Relaxed structures from a DFT study of Os on Nb's site at the 1/2⟨111⟩ edge dislocation in Nb (Im-3m)

They can include metastable forms and reference structures, such as a clean host or a free molecule. Learned potentials proposed many of the starting structures, and made any amorphous part.

The defect in the dipole's cell (Nb413Os), relaxed in PBEsol with the first 234 atoms held:
414
Lattice="32.6508 0 0 0.5205 27.8185 -2.6723 0 0 8.0168" pbc="T T T"
Nb 6.192 17.789 -1.361
Nb 11.879 22.409 -1.353
Nb 14.924 26.809 -1.356
Nb 11.954 26.943 -1.353
Nb 9.033 27.004 -1.351
Nb 8.995 17.804 -1.336
Nb 11.789 17.762 -1.32
Nb 6.155 22.422 -1.344
Nb 9.017 22.437 -1.348
Nb 3.171 26.859 -1.346
Nb 6.121 26.969 -1.348
Nb 3.302 5.685 -0.053
Nb 6.39 5.885 -0.086
Nb 18.482 0.978 -0.004
Nb 0.581 1.146 -0.026
Nb 15.481 1.141 0.003
Nb 3.584 1.307 -0.032
Nb 12.477 1.31 0.004
Nb 6.557 1.438 -0.029
Nb 9.505 1.443 -0.002
Nb 21.5 5.403 -0.008
Nb 24.36 5.384 -0.013
Nb 27.224 5.407 -0.016
Nb 18.624 5.462 0.002
Nb 30.104 5.469 -0.021
Nb 0.351 5.561 -0.037
Nb 15.724 5.557 0.021
Nb 12.765 5.692 0.037
Nb 16.091 10.279 -0.03
Nb 32.67 10.267 0.012
Nb 2.693 10.448 0
Nb 13.425 10.468 -0.014
Nb 5.356 10.669 -0.003
Nb 10.761 10.688 -0.009
Nb 8.059 10.792 -0.005
Nb 13.566 15.306 0.016
Nb 5.293 15.411 -0.029
Nb 10.831 15.423 0.014
Nb 8.061 15.461 -0.008
Nb 5.227 20.105 -0.019
Nb 8.063 20.132 -0.009
Nb 10.899 20.116 -0.001
Nb 13.72 20.061 -0.001
Nb 13.863 24.626 -0.031
Nb 5.172 24.683 -0.001
Nb 8.065 24.728 -0.011
Nb 10.952 24.707 -0.021
Nb 9.659 5.895 0.06
Nb 4.67 8.166 1.25
Nb 7.227 8.385 1.241
Nb 20.5 3.145 1.339
Nb 23.394 3.094 1.328
Nb 26.281 3.11 1.319
Nb 17.57 3.249 1.349
Nb 29.187 3.184 1.31
Nb 32.135 3.3 1.299
Nb 2.482 3.455 1.286
Nb 5.515 3.633 1.29
Nb 8.533 3.694 1.328
Nb 20.587 7.726 1.312
Nb 23.418 7.691 1.316
Nb 26.255 7.699 1.328
Nb 29.085 7.746 1.334
Nb 17.778 7.8 1.318
Nb 31.895 7.833 1.331
Nb 15.009 7.916 1.344
Nb 2.006 7.959 1.305
Nb 15.299 12.77 1.318
Nb 4.395 12.996 1.317
Nb 12.624 12.958 1.338
Nb 7.131 13.103 1.322
Nb 9.905 13.091 1.343
Nb 4.333 17.747 1.3
Nb 7.125 17.8 1.319
Nb 9.928 17.796 1.343
Nb 4.239 22.39 1.33
Nb 7.11 22.431 1.327
Nb 9.97 22.432 1.323
Nb 12.837 22.391 1.317
Nb 1.178 26.762 1.334
Nb 15.924 26.755 1.314
Nb 4.16 26.903 1.324
Nb 12.938 26.906 1.319
Nb 7.095 26.991 1.324
Nb 10.002 26.994 1.32
Nb 14.587 3.4 1.363
Nb 11.556 3.588 1.361
Nb 12.324 8.103 1.392
Nb 9.76 8.363 1.449
Nb 12.713 17.734 1.354
Nb 1.583 1.199 2.643
Nb 4.579 1.356 2.639
Nb 7.54 1.46 2.65
Nb 31.067 5.497 2.647
Nb 1.327 5.598 2.631
Nb 4.307 5.744 2.611
Nb 7.445 5.911 2.619
Nb 16.988 10.227 2.637
Nb 3.465 15.334 2.638
Nb 6.213 15.436 2.649
Nb 14.843 24.587 2.638
Nb 11.918 24.685 2.648
Nb 31.23 1.042 2.654
Nb 16.484 1.085 2.673
Nb 13.477 1.254 2.675
Nb 10.491 1.409 2.674
Nb 19.585 5.438 2.669
Nb 22.454 5.392 2.662
Nb 25.314 5.388 2.658
Nb 28.182 5.424 2.655
Nb 16.697 5.521 2.687
Nb 13.761 5.641 2.702
Nb 10.708 5.841 2.738
Nb 0.913 10.322 2.68
Nb 14.311 10.4 2.653
Nb 3.578 10.52 2.668
Nb 11.655 10.622 2.663
Nb 6.257 10.727 2.669
Nb 8.96 10.781 2.669
Nb 14.467 15.253 2.684
Nb 11.748 15.392 2.689
Nb 8.987 15.458 2.673
Nb 6.172 20.118 2.656
Nb 9.008 20.131 2.667
Nb 11.842 20.102 2.672
Nb 3.228 24.626 2.676
Nb 6.139 24.705 2.668
Nb 9.026 24.729 2.659
Nb 5.519 8.267 3.889
Nb 21.468 3.121 4.008
Nb 24.356 3.092 3.997
Nb 27.246 3.13 3.988
Nb 18.552 3.208 4.018
Nb 30.165 3.218 3.98
Nb 0.478 3.348 3.967
Nb 15.587 3.345 4.031
Nb 3.492 3.516 3.958
Nb 12.568 3.525 4.036
Nb 6.523 3.672 3.973
Nb 9.539 3.677 4.014
Nb 21.529 7.71 3.985
Nb 24.364 7.689 3.992
Nb 27.2 7.711 4.003
Nb 18.711 7.77 3.987
Nb 30.025 7.771 4.008
Nb 0.172 7.871 3.996
Nb 15.926 7.873 4.006
Nb 2.905 8.016 3.965
Nb 13.208 8.029 4.043
Nb 8.07 8.384 3.988
Nb 2.602 12.876 4
Nb 13.518 12.897 4.004
Nb 5.299 13.046 3.986
Nb 8.057 13.111 4.001
Nb 10.819 13.059 4.019
Nb 13.632 17.699 4.026
Nb 5.261 17.772 3.977
Nb 8.06 17.805 4
Nb 10.86 17.782 4.021
Nb 5.198 22.408 4.001
Nb 8.063 22.436 3.999
Nb 10.923 22.423 3.994
Nb 13.797 22.369 3.985
Nb 2.176 26.812 4.002
Nb 5.144 26.94 3.997
Nb 13.928 26.86 3.991
Nb 8.065 27.003 3.995
Nb 10.976 26.972 3.992
Nb 10.613 8.295 4.126
Nb 17.484 1.03 5.343
Nb 32.231 1.093 5.322
Nb 14.479 1.197 5.348
Nb 2.585 1.254 5.315
Nb 5.571 1.402 5.312
Nb 11.483 1.362 5.349
Nb 8.523 1.462 5.334
Nb 20.543 5.418 5.339
Nb 23.407 5.386 5.333
Nb 26.268 5.395 5.329
Nb 29.142 5.445 5.326
Nb 32.032 5.528 5.313
Nb 2.31 5.639 5.299
Nb 5.342 5.82 5.266
Nb 17.893 10.18 5.306
Nb 15.199 10.337 5.321
Nb 1.804 10.383 5.349
Nb 12.541 10.544 5.335
Nb 4.464 10.599 5.34
Nb 9.86 10.743 5.339
Nb 7.158 10.771 5.339
Nb 4.376 15.377 5.312
Nb 7.136 15.454 5.328
Nb 4.285 20.088 5.324
Nb 7.117 20.128 5.332
Nb 9.954 20.126 5.343
Nb 12.782 20.083 5.344
Nb 4.203 24.656 5.346
Nb 7.102 24.72 5.337
Nb 9.988 24.722 5.328
Nb 12.888 24.658 5.317
Nb 17.661 5.49 5.352
Nb 14.746 5.596 5.37
Nb 11.752 5.76 5.393
Nb 8.58 5.912 5.356
Nb 9.91 15.445 5.353
Nb 12.66 15.353 5.362
Nb 31.147 3.257 6.648
Nb 1.477 3.4 6.634
Nb 4.504 3.579 6.631
Nb 3.794 8.084 6.621
Nb 6.368 8.347 6.551
Nb 22.432 3.104 6.676
Nb 25.318 3.097 6.667
Nb 19.529 3.174 6.687
Nb 28.215 3.155 6.657
Nb 16.581 3.294 6.699
Nb 13.58 3.459 6.709
Nb 10.547 3.64 6.699
Nb 7.53 3.692 6.659
Nb 19.647 7.746 6.658
Nb 22.473 7.699 6.658
Nb 25.31 7.691 6.669
Nb 28.143 7.726 6.677
Nb 16.848 7.834 6.669
Nb 30.961 7.8 6.679
Nb 1.093 7.912 6.66
Nb 14.101 7.968 6.701
Nb 8.903 8.386 6.742
Nb 14.409 12.833 6.669
Nb 3.497 12.938 6.667
Nb 11.725 13.014 6.689
Nb 6.211 13.083 6.66
Nb 8.982 13.107 6.681
Nb 11.458 8.194 6.768
Nb 25.287 17.044 -1.364
Nb 27.985 17.206 -1.368
Nb 30.644 17.42 -1.374
Nb 0.675 17.588 -1.381
Nb 3.41 17.716 -1.377
Nb 23.793 21.894 -1.356
Nb 20.634 22.085 -1.38
Nb 17.658 22.24 -1.374
Nb 14.756 22.342 -1.363
Nb 20.93 26.477 -1.361
Nb 17.928 26.646 -1.361
Nb 22.586 17.123 -1.348
Nb 19.914 17.318 -1.342
Nb 17.251 17.507 -1.328
Nb 14.547 17.657 -1.319
Nb 27.028 21.95 -1.303
Nb 30.099 22.161 -1.329
Nb 33.042 22.284 -1.334
Nb 3.28 22.369 -1.342
Nb 23.897 26.35 -1.346
Nb 26.835 26.39 -1.331
Nb 29.815 26.545 -1.329
Nb 32.823 26.71 -1.335
Nb 21.871 19.582 -0.096
Nb 24.355 0.812 -0.01
Nb 21.444 0.855 -0.006
Nb 27.267 0.862 -0.013
Nb 30.229 0.99 -0.017
Nb 21.574 10.048 -0.038
Nb 24.371 10.018 -0.019
Nb 27.169 10.045 0.005
Nb 18.807 10.139 -0.04
Nb 29.944 10.13 0.015
Nb 24.375 14.716 -0.024
Nb 21.619 14.786 -0.031
Nb 27.137 14.769 -0.008
Nb 29.841 14.928 -0.019
Nb 18.931 14.954 -0.012
Nb 16.259 15.137 0.003
Nb 32.517 15.112 -0.029
Nb 2.559 15.285 -0.036
Nb 24.419 19.39 -0.031
Nb 19.241 19.817 -0.037
Nb 29.548 19.788 0.01
Nb 32.27 19.94 -0.021
Nb 2.408 20.041 -0.027
Nb 16.507 19.962 -0.009
Nb 22.87 24.137 -0.017
Nb 25.877 24.105 0.01
Nb 19.83 24.318 -0.047
Nb 28.901 24.271 0.017
Nb 16.817 24.498 -0.042
Nb 31.923 24.454 0.017
Nb 2.248 24.592 0.006
Nb 26.953 19.531 0.095
Nb 20.691 12.448 1.298
Nb 23.448 12.374 1.307
Nb 26.221 12.385 1.331
Nb 28.97 12.478 1.345
Nb 17.978 12.592 1.305
Nb 31.682 12.631 1.339
Nb 1.71 12.813 1.331
Nb 23.465 17.058 1.323
Nb 26.182 17.102 1.326
Nb 20.798 17.248 1.333
Nb 28.873 17.289 1.305
Nb 18.141 17.449 1.339
Nb 31.538 17.485 1.297
Nb 1.581 17.635 1.292
Nb 21.652 22.011 1.279
Nb 18.634 22.199 1.287
Nb 31.099 22.209 1.348
Nb 1.356 22.317 1.335
Nb 15.718 22.312 1.304
Nb 24.878 26.338 1.332
Nb 21.932 26.417 1.312
Nb 27.82 26.435 1.342
Nb 18.936 26.586 1.311
Nb 30.816 26.601 1.342
Nb 15.453 17.612 1.351
Nb 24.975 21.792 1.411
Nb 28.11 22.054 1.362
Nb 22.505 10.034 2.639
Nb 19.724 10.104 2.632
Nb 22.535 14.757 2.642
Nb 30.735 14.994 2.647
Nb 0.76 15.173 2.64
Nb 22.764 19.525 2.563
Nb 20.132 19.763 2.618
Nb 0.541 19.979 2.648
Nb 3.344 20.067 2.648
Nb 20.842 24.256 2.627
Nb 17.815 24.446 2.626
Nb 22.419 0.826 2.667
Nb 25.323 0.819 2.662
Nb 19.477 0.93 2.669
Nb 28.248 0.9 2.66
Nb 25.304 10.023 2.662
Nb 28.098 10.068 2.683
Nb 30.858 10.173 2.687
Nb 25.299 14.721 2.657
Nb 28.047 14.815 2.665
Nb 19.827 14.899 2.655
Nb 17.151 15.078 2.671
Os 25.256 19.286 2.68
Nb 27.752 19.634 2.71
Nb 17.432 19.923 2.655
Nb 30.442 19.853 2.669
Nb 14.654 20.032 2.67
Nb 23.877 24.1 2.658
Nb 26.871 24.133 2.693
Nb 29.914 24.338 2.696
Nb 32.924 24.507 2.686
Nb 21.607 12.419 3.97
Nb 24.371 12.369 3.989
Nb 27.141 12.405 4.012
Nb 18.879 12.54 3.972
Nb 29.882 12.52 4.015
Nb 16.192 12.711 3.986
Nb 32.577 12.69 4.008
Nb 24.392 17.065 3.972
Nb 27.111 17.116 3.978
Nb 21.692 17.191 4.002
Nb 19.027 17.392 4.007
Nb 29.761 17.358 3.97
Nb 32.43 17.538 3.967
Nb 16.356 17.561 4.02
Nb 2.496 17.678 3.965
Nb 25.939 21.842 4.037
Nb 22.648 21.981 3.961
Nb 29.108 22.105 4.027
Nb 19.618 22.15 3.959
Nb 32.076 22.25 4.02
Nb 2.32 22.345 4.006
Nb 16.689 22.28 3.973
Nb 22.915 26.381 3.989
Nb 25.851 26.353 4.013
Nb 19.934 26.533 3.983
Nb 28.812 26.484 4.015
Nb 16.925 26.703 3.984
Nb 31.817 26.654 4.011
Nb 23.574 19.472 5.21
Nb 23.389 0.813 5.338
Nb 26.291 0.835 5.331
Nb 20.464 0.889 5.34
Nb 29.234 0.942 5.331
Nb 23.436 10.023 5.317
Nb 26.237 10.03 5.342
Nb 20.646 10.072 5.304
Nb 23.448 14.729 5.319
Nb 26.22 14.736 5.337
Nb 20.723 14.841 5.321
Nb 28.954 14.864 5.335
Nb 18.042 15.017 5.337
Nb 31.627 15.051 5.318
Nb 1.657 15.23 5.311
Nb 21.006 19.68 5.264
Nb 18.337 19.877 5.32
Nb 31.35 19.896 5.33
Nb 1.474 20.011 5.318
Nb 15.582 19.999 5.34
Nb 24.868 24.099 5.343
Nb 21.853 24.193 5.315
Nb 18.821 24.386 5.299
Nb 15.828 24.546 5.307
Nb 29.023 10.094 5.359
Nb 31.766 10.218 5.359
Nb 15.365 15.197 5.352
Nb 26.094 19.417 5.374
Nb 28.653 19.711 5.358
Nb 27.889 24.203 5.362
Nb 30.924 24.398 5.367
Nb 1.264 24.553 5.355
Nb 22.522 12.387 6.645
Nb 19.781 12.489 6.642
Nb 25.297 12.375 6.669
Nb 28.063 12.432 6.688
Nb 17.083 12.649 6.654
Nb 30.784 12.572 6.687
Nb 0.819 12.75 6.679

The defect in the dipole's cell (Nb413Os), relaxed in PBEsol with the first 234 atoms held:
414
Lattice="32.6508 0 0 0.5205 27.8185 -2.6723 0 0 8.0168" pbc="T T T"
Nb 3.41 17.716 -1.375
Nb 6.192 17.789 -1.361
Nb 11.879 22.409 -1.353
Nb 14.924 26.809 -1.356
Nb 11.954 26.943 -1.353
Nb 9.033 27.004 -1.351
Nb 8.995 17.804 -1.336
Nb 11.789 17.762 -1.32
Nb 3.279 22.367 -1.34
Nb 6.155 22.422 -1.344
Nb 9.017 22.437 -1.348
Nb 32.827 26.71 -1.335
Nb 3.171 26.859 -1.346
Nb 6.121 26.969 -1.348
Nb 3.302 5.685 -0.053
Nb 6.39 5.885 -0.086
Nb 30.233 0.993 -0.014
Nb 0.581 1.146 -0.026
Nb 15.481 1.141 0.003
Nb 3.584 1.307 -0.032
Nb 12.477 1.31 0.004
Nb 6.557 1.438 -0.029
Nb 9.505 1.443 -0.002
Nb 21.5 5.403 -0.008
Nb 24.36 5.384 -0.013
Nb 27.224 5.407 -0.016
Nb 18.624 5.462 0.002
Nb 30.104 5.469 -0.021
Nb 0.351 5.561 -0.037
Nb 15.724 5.557 0.021
Nb 12.765 5.692 0.037
Nb 16.091 10.279 -0.03
Nb 32.67 10.267 0.012
Nb 2.693 10.448 0
Nb 13.425 10.468 -0.014
Nb 5.356 10.669 -0.003
Nb 10.761 10.688 -0.009
Nb 8.059 10.792 -0.005
Nb 2.559 15.285 -0.034
Nb 5.293 15.411 -0.029
Nb 10.831 15.423 0.014
Nb 8.061 15.461 -0.008
Nb 2.405 20.04 -0.023
Nb 5.227 20.105 -0.019
Nb 8.063 20.132 -0.009
Nb 10.899 20.116 -0.001
Nb 2.25 24.59 0.007
Nb 5.172 24.683 -0.001
Nb 8.065 24.728 -0.011
Nb 10.952 24.707 -0.021
Nb 9.659 5.895 0.06
Nb 4.67 8.166 1.25
Nb 7.227 8.385 1.241
Nb 20.5 3.145 1.339
Nb 23.394 3.094 1.328
Nb 26.281 3.11 1.319
Nb 17.57 3.249 1.349
Nb 29.187 3.184 1.31
Nb 32.135 3.3 1.299
Nb 2.482 3.455 1.286
Nb 5.515 3.633 1.29
Nb 8.533 3.694 1.328
Nb 20.587 7.726 1.312
Nb 23.418 7.691 1.316
Nb 26.255 7.699 1.328
Nb 29.085 7.746 1.334
Nb 17.778 7.8 1.318
Nb 31.895 7.833 1.331
Nb 15.009 7.916 1.344
Nb 2.006 7.959 1.305
Nb 1.711 12.812 1.332
Nb 4.395 12.996 1.317
Nb 12.624 12.958 1.338
Nb 7.131 13.103 1.322
Nb 9.905 13.091 1.343
Nb 4.333 17.747 1.3
Nb 7.125 17.8 1.319
Nb 9.928 17.796 1.343
Nb 4.239 22.39 1.33
Nb 7.11 22.431 1.327
Nb 9.97 22.432 1.323
Nb 1.178 26.762 1.334
Nb 4.16 26.903 1.324
Nb 12.938 26.906 1.319
Nb 7.095 26.991 1.324
Nb 10.002 26.994 1.32
Nb 14.587 3.4 1.363
Nb 11.556 3.588 1.361
Nb 12.324 8.103 1.392
Nb 9.76 8.363 1.449
Nb 1.583 1.199 2.643
Nb 4.579 1.356 2.639
Nb 7.54 1.46 2.65
Nb 31.067 5.497 2.647
Nb 1.327 5.598 2.631
Nb 4.307 5.744 2.611
Nb 7.445 5.911 2.619
Nb 3.465 15.334 2.638
Nb 6.213 15.436 2.649
Nb 3.344 20.066 2.65
Nb 11.918 24.685 2.648
Nb 31.23 1.042 2.654
Nb 16.484 1.085 2.673
Nb 13.477 1.254 2.675
Nb 10.491 1.409 2.674
Nb 19.585 5.438 2.669
Nb 22.454 5.392 2.662
Nb 25.314 5.388 2.658
Nb 28.182 5.424 2.655
Nb 16.697 5.521 2.687
Nb 13.761 5.641 2.702
Nb 10.708 5.841 2.738
Nb 30.86 10.171 2.688
Nb 0.913 10.322 2.68
Nb 14.311 10.4 2.653
Nb 3.578 10.52 2.668
Nb 11.655 10.622 2.663
Nb 6.257 10.727 2.669
Nb 8.96 10.781 2.669
Nb 11.748 15.392 2.689
Nb 8.987 15.458 2.673
Nb 6.172 20.118 2.656
Nb 9.008 20.131 2.667
Nb 11.842 20.102 2.672
Nb 3.228 24.626 2.676
Nb 6.139 24.705 2.668
Nb 9.026 24.729 2.659
Nb 5.519 8.267 3.889
Nb 21.468 3.121 4.008
Nb 24.356 3.092 3.997
Nb 27.246 3.13 3.988
Nb 18.552 3.208 4.018
Nb 30.165 3.218 3.98
Nb 0.478 3.348 3.967
Nb 15.587 3.345 4.031
Nb 3.492 3.516 3.958
Nb 12.568 3.525 4.036
Nb 6.523 3.672 3.973
Nb 9.539 3.677 4.014
Nb 21.529 7.71 3.985
Nb 24.364 7.689 3.992
Nb 27.2 7.711 4.003
Nb 18.711 7.77 3.987
Nb 30.025 7.771 4.008
Nb 0.172 7.871 3.996
Nb 15.926 7.873 4.006
Nb 2.905 8.016 3.965
Nb 13.208 8.029 4.043
Nb 8.07 8.384 3.988
Nb 2.602 12.876 4
Nb 13.518 12.897 4.004
Nb 5.299 13.046 3.986
Nb 8.057 13.111 4.001
Nb 10.819 13.059 4.019
Nb 2.492 17.678 3.969
Nb 5.261 17.772 3.977
Nb 8.06 17.805 4
Nb 10.86 17.782 4.021
Nb 2.317 22.342 4.008
Nb 5.198 22.408 4.001
Nb 8.063 22.436 3.999
Nb 10.923 22.423 3.994
Nb 2.176 26.812 4.002
Nb 5.144 26.94 3.997
Nb 13.928 26.86 3.991
Nb 8.065 27.003 3.995
Nb 10.976 26.972 3.992
Nb 10.613 8.295 4.126
Nb 29.24 0.946 5.333
Nb 32.231 1.093 5.322
Nb 14.479 1.197 5.348
Nb 2.585 1.254 5.315
Nb 5.571 1.402 5.312
Nb 11.483 1.362 5.349
Nb 8.523 1.462 5.334
Nb 20.543 5.418 5.339
Nb 23.407 5.386 5.333
Nb 26.268 5.395 5.329
Nb 29.142 5.445 5.326
Nb 32.032 5.528 5.313
Nb 2.31 5.639 5.299
Nb 5.342 5.82 5.266
Nb 15.199 10.337 5.321
Nb 1.804 10.383 5.349
Nb 12.541 10.544 5.335
Nb 4.464 10.599 5.34
Nb 9.86 10.743 5.339
Nb 7.158 10.771 5.339
Nb 1.658 15.23 5.313
Nb 4.376 15.377 5.312
Nb 7.136 15.454 5.328
Nb 4.285 20.088 5.324
Nb 7.117 20.128 5.332
Nb 9.954 20.126 5.343
Nb 4.203 24.656 5.346
Nb 7.102 24.72 5.337
Nb 9.988 24.722 5.328
Nb 12.888 24.658 5.317
Nb 17.661 5.49 5.352
Nb 14.746 5.596 5.37
Nb 11.752 5.76 5.393
Nb 8.58 5.912 5.356
Nb 31.768 10.217 5.36
Nb 9.91 15.445 5.353
Nb 12.66 15.353 5.362
Nb 1.266 24.55 5.356
Nb 31.147 3.257 6.648
Nb 1.477 3.4 6.634
Nb 4.504 3.579 6.631
Nb 3.794 8.084 6.621
Nb 6.368 8.347 6.551
Nb 22.432 3.104 6.676
Nb 25.318 3.097 6.667
Nb 19.529 3.174 6.687
Nb 28.215 3.155 6.657
Nb 16.581 3.294 6.699
Nb 13.58 3.459 6.709
Nb 10.547 3.64 6.699
Nb 7.53 3.692 6.659
Nb 19.647 7.746 6.658
Nb 22.473 7.699 6.658
Nb 25.31 7.691 6.669
Nb 28.143 7.726 6.677
Nb 16.848 7.834 6.669
Nb 30.961 7.8 6.679
Nb 1.093 7.912 6.66
Nb 14.101 7.968 6.701
Nb 8.903 8.386 6.742
Nb 0.82 12.751 6.68
Nb 3.497 12.938 6.667
Nb 11.725 13.014 6.689
Nb 6.211 13.083 6.66
Nb 8.982 13.107 6.681
Nb 11.458 8.194 6.768
Nb 23.767 21.797 -1.455
Nb 22.584 17.12 -1.363
Nb 25.299 17.052 -1.359
Nb 27.974 17.221 -1.365
Nb 30.635 17.422 -1.368
Nb 0.673 17.587 -1.377
Nb 20.644 22.08 -1.394
Nb 17.66 22.24 -1.377
Nb 14.757 22.347 -1.361
Nb 20.938 26.461 -1.358
Nb 17.936 26.641 -1.361
Nb 19.9 17.314 -1.339
Nb 17.238 17.511 -1.327
Nb 14.543 17.658 -1.317
Nb 27.092 21.983 -1.301
Nb 30.121 22.168 -1.313
Nb 33.043 22.281 -1.329
Nb 23.885 26.342 -1.35
Nb 26.829 26.397 -1.328
Nb 29.817 26.55 -1.329
Nb 21.83 19.559 -0.129
Nb 21.442 0.85 -0.002
Nb 24.348 0.809 -0.008
Nb 27.266 0.868 -0.012
Nb 18.488 0.973 -0.002
Nb 21.575 10.05 -0.039
Nb 24.371 10.018 -0.018
Nb 27.171 10.044 0.005
Nb 18.808 10.139 -0.041
Nb 29.944 10.131 0.014
Nb 24.382 14.718 -0.013
Nb 21.625 14.785 -0.028
Nb 27.142 14.771 -0.004
Nb 29.837 14.931 -0.018
Nb 18.927 14.951 -0.012
Nb 16.254 15.136 0.004
Nb 32.513 15.113 -0.028
Nb 13.565 15.305 0.017
Nb 24.367 19.392 -0.02
Nb 19.228 19.817 -0.042
Nb 29.535 19.787 0.011
Nb 32.265 19.935 -0.016
Nb 16.501 19.968 -0.007
Nb 13.716 20.063 0.002
Nb 22.876 24.119 -0.035
Nb 25.882 24.124 -0.006
Nb 19.85 24.304 -0.042
Nb 28.92 24.285 0.025
Nb 16.831 24.492 -0.042
Nb 31.936 24.46 0.019
Nb 13.864 24.628 -0.03
Nb 26.915 19.549 0.071
Nb 20.691 12.444 1.294
Nb 23.451 12.379 1.31
Nb 26.227 12.382 1.334
Nb 28.974 12.476 1.343
Nb 17.977 12.589 1.303
Nb 31.682 12.631 1.34
Nb 15.299 12.769 1.319
Nb 23.479 17.054 1.329
Nb 26.182 17.107 1.314
Nb 20.786 17.232 1.333
Nb 28.86 17.29 1.312
Nb 18.13 17.446 1.342
Nb 31.526 17.481 1.3
Nb 1.578 17.633 1.295
Nb 24.937 21.888 1.317
Nb 21.715 21.976 1.271
Nb 18.658 22.191 1.299
Nb 31.099 22.21 1.348
Nb 1.356 22.313 1.338
Nb 15.72 22.314 1.307
Nb 12.836 22.394 1.318
Nb 24.866 26.345 1.329
Nb 21.924 26.411 1.314
Nb 27.827 26.45 1.345
Nb 18.938 26.582 1.31
Nb 30.824 26.606 1.342
Nb 15.928 26.755 1.314
Nb 15.45 17.613 1.354
Nb 12.711 17.734 1.355
Nb 28.113 22.054 1.358
Nb 22.506 10.032 2.64
Nb 19.726 10.101 2.63
Nb 16.99 10.228 2.638
Nb 22.539 14.747 2.643
Nb 19.813 14.884 2.648
Nb 0.758 15.173 2.642
Nb 22.685 19.437 2.602
Nb 20.123 19.743 2.627
Nb 23.884 24.103 2.649
Nb 20.862 24.232 2.63
Nb 17.829 24.436 2.625
Nb 14.845 24.59 2.637
Nb 22.413 0.828 2.668
Nb 25.317 0.817 2.663
Nb 19.478 0.927 2.668
Nb 28.249 0.904 2.66
Nb 25.305 10.022 2.664
Nb 28.1 10.067 2.682
Nb 25.31 14.725 2.661
Nb 28.042 14.822 2.663
Nb 30.728 14.993 2.651
Nb 17.144 15.074 2.671
Nb 14.466 15.252 2.685
Nb 27.776 19.645 2.729
Nb 30.437 19.848 2.67
Nb 17.421 19.923 2.656
Nb 0.539 19.973 2.651
Nb 14.648 20.036 2.673
Nb 26.898 24.17 2.68
Nb 29.93 24.35 2.695
Nb 32.928 24.508 2.686
Nb 25.208 19.467 2.761
Nb 22.796 21.861 3.94
Nb 21.609 12.414 3.969
Nb 24.377 12.369 3.99
Nb 27.143 12.411 4.01
Nb 18.877 12.535 3.972
Nb 29.88 12.524 4.016
Nb 16.19 12.708 3.987
Nb 32.576 12.692 4.009
Nb 21.658 17.137 4.001
Nb 24.373 17.067 4.009
Nb 27.076 17.169 3.981
Nb 19.012 17.385 4.014
Nb 29.748 17.364 3.981
Nb 32.421 17.536 3.97
Nb 16.346 17.562 4.021
Nb 13.627 17.699 4.028
Nb 26.096 21.963 4.028
Nb 19.646 22.135 3.959
Nb 29.134 22.121 4.033
Nb 32.071 22.249 4.018
Nb 16.684 22.281 3.969
Nb 13.793 22.372 3.986
Nb 22.911 26.367 3.986
Nb 25.848 26.368 4.011
Nb 19.943 26.516 3.985
Nb 28.822 26.501 4.018
Nb 16.934 26.696 3.986
Nb 31.827 26.66 4.013
Nb 23.383 0.815 5.339
Nb 26.289 0.84 5.334
Nb 20.463 0.883 5.342
Nb 17.488 1.027 5.345
Nb 23.438 10.025 5.319
Nb 26.239 10.031 5.343
Nb 20.649 10.073 5.303
Nb 17.895 10.182 5.306
Nb 23.458 14.728 5.322
Nb 26.224 14.748 5.338
Nb 20.718 14.833 5.317
Nb 28.94 14.878 5.33
Nb 18.035 15.016 5.339
Nb 31.62 15.054 5.32
Os 23.524 19.303 5.289
Nb 21.024 19.662 5.275
Nb 18.329 19.881 5.317
Nb 31.339 19.896 5.336
Nb 1.468 20.008 5.321
Nb 15.579 20.005 5.342
Nb 12.781 20.084 5.345
Nb 24.876 24.096 5.335
Nb 21.88 24.156 5.298
Nb 18.836 24.373 5.296
Nb 15.832 24.545 5.306
Nb 29.024 10.097 5.357
Nb 15.362 15.196 5.354
Nb 26.019 19.506 5.42
Nb 28.645 19.73 5.373
Nb 27.908 24.227 5.368
Nb 30.937 24.41 5.368
Nb 22.528 12.391 6.648
Nb 19.785 12.492 6.64
Nb 25.299 12.372 6.672
Nb 28.061 12.437 6.685
Nb 17.084 12.648 6.654
Nb 30.784 12.575 6.686
Nb 14.41 12.833 6.67
